compound	space group	system	theory	remark	result
monoclinic ZrO2	P21/c	C on O's site next to Ge on Zr's site, charge -1, spin 1/2, on the O site with 4 Zr at a mean 2.21 Å, about C1 symmetry, nucleus: Zr with 6 O at 2.02 to 2.34 Å and 1 C at 2.32 Å, 2.32 Å from the atom with the most spin	PBEsol on HSE06 geometries	this charge is never the stable one	quadrupole coupling eQVzz/h of ⁹¹Zr -34.2 MHz; net spin on the atom (in its Voronoi cell) 0.024 electrons
HfZrO4	Pc	Co on Hf's site, polar orthorhombic phase, Hf and Zr in alternate (001) planes, charge -1, spin 2, about C1 symmetry, nucleus: Zr with 7 O at 2.00 to 2.29 Å, 3.54 Å from the atom with the most spin	DD-PBE0 on HSE06 geometries	not checked against measurements; the sign means little, as η is near 1	quadrupole coupling eQVzz/h of ⁹¹Zr -23.4 MHz